HfZrO4 (Pc), F on O's site next to Ta on Hf's site, polar orthorhombic phase, Hf and Zr in alternate (001) planes, charge -1, spin 1/2, on the O site with 2 Hf and 2 Zr at a mean 2.19 Å, about C1 symmetry, nucleus: Zr with 7 O at 2.04 to 2.31 Å, 3.17 Å from the atom with the most spin
functional: HSE06
remark: not checked against measurements; this charge is never the stable one
CQ(⁹¹Zr): -25.8 MHz
η_EFG: 0.31

m-ZrO2, Ni(Zr), charge -2, spin 1, about C1 symmetry, nucleus: Zr with 7 O at 1.97 to 2.33 Å, 3.8 Å from the atom with the most spin
functional: HSE06
remark: not checked against measurements
CQ(⁹¹Zr): -22.2 MHz
η_EFG: 0.62